DFT results

We ran r2SCAN+rVV10 on NaLaOs4P4 (P4/mmm) and found that its net moment is 0.0 μB/atom.
We ran GGA-PBE on OsNi4ReTa4 (P4/mmm) and found that its theoretical band gap is 0.0 eV.
When NiBa9 (P1) is calculated with GGA-PBEsol, the energy of formation is 0.0 eV/atom.
When Cs2AgMoF6 (Fm-3m) is calculated with r2SCAN+U, the volume is 18 Å³/atom.
When Mg7Zr3As4Se6 (R3m) (no spin) is calculated with r2SCAN+rVV10, the energy of formation is -1.3 eV/atom.
We ran r2SCAN linear response on Fe2Ca3O4Br2 (I4/mmm) and found that its magnon bandwidth by linear response is 364 meV and its Curie-Weiss temperature by linear response is 1235 K.
When B8Se12S3I6 (P6_3/m) is calculated with r2SCAN+rVV10, the energy of formation is -0.2 eV/atom.
We ran HSE on NdCsO2 (P6_3/mmc) (remark: 4f levels left out) and found that its theoretical least direct gap is 4.28 eV.
When SrBaTe4 (I422) is calculated with r2SCAN+rVV10, the density is 5.55 g/cm³, the energy above competing phases is 19 meV/atom and the cohesive energy is 3.74 eV/atom.
When AcOI (P4/nmm) is calculated with PET-MAD, harmonic, on a structure that the potential relaxed and DFT didn't, the lowest optical phonon at Γ (negative if imaginary) by a learned potential is 64 cm⁻¹, the highest phonon at Γ without the LO shift by a learned potential is 398 cm⁻¹, the lowest phonon among the waves that double the cell (negative if imaginary) by a learned potential is 18 cm⁻¹, the most imaginary phonon (negative, or 0 if there is none) by a learned potential is 0 cm⁻¹, the top of the phonon spectrum by a learned potential is 446 cm⁻¹ and the mean phonon frequency by a learned potential is 169 cm⁻¹.
We ran r²SCAN on Co2RbCsO5 (R3) and found that its volume is 21 Å³/atom.
We ran HSE on half-Heusler SnRhNb and found that its theoretical band gap is 1.3 eV.
When Rb2Nb3Cl9 (C2/m) is calculated with r2SCAN+rVV10, the energy of formation is -1.8 eV/atom.
We ran HSE on CdHgS2 (I-42d) and found that its theoretical least direct gap is 1.25 eV.
When Al2Co3Si2 (Cmmm) is calculated with r²SCAN, the energy of formation is -0.4 eV/atom.
When Rh6ScSi4 (P-6m2) is calculated with r²SCAN, the density is 8.32 g/cm³, the energy above competing phases is -31 meV/atom, the cohesive energy is 6.03 eV/atom and the states at Fermi level is 0.33 per eV per atom.
We ran r2SCAN+D4 on GeNCl (Pmn21) and found that its energy of formation is -0.5 eV/atom.
We ran GGA-PBE on K4ZnSb2 (R-3m) and found that its density is 2.52 g/cm³, its energy above competing phases is -32 meV/atom and its cohesive energy is 1.87 eV/atom.
We ran r²SCAN on FeO2H2F (C2) and found that its density is 3.45 g/cm³, its energy above competing phases is 19 meV/atom and its cohesive energy is 4.21 eV/atom.
We ran HSE on HfCaCl6 (P312) and found that its theoretical band gap is 5.5 eV.
We ran r²SCAN on Au3Cs3Sb2 (Cmcm) and found that its energy of formation is -0.6 eV/atom.
When BiInTe3 (R3m) is calculated with r2SCAN+rVV10, the density is 6.49 g/cm³, the energy above competing phases is 28 meV/atom and the cohesive energy is 2.85 eV/atom.
We ran r2SCAN+rVV10 on SnKBr5 (R32) and found that its energy of formation is -1.1 eV/atom.
When Os3ReTh2 (Cmcm) is calculated with r²SCAN, the energy of formation is -0.3 eV/atom.